Calculated properties

Within DD-PBE0 on HSE06 geometries, the Ni-Se pair (Ni<sub>i</sub>–Se<sub>Si</sub>) in diamond cubic Si [Fd-3m] (charge +1, spin 1/2, about Cs symmetry, nucleus: Se with 1 Ni at 2.43 Å and 4 Si at 2.46 to 2.68 Å, part of the defect, 2.49 Å from the atom with the most spin) (remark: probably depends on the cell's size; the isotropic part lacks core polarization) is found to have an isotropic ⁷⁷Se hyperfine coupling a of 1676 MHz and an axial ⁷⁷Se hyperfine coupling b (A∥ = a + 2b) of -5.61 MHz.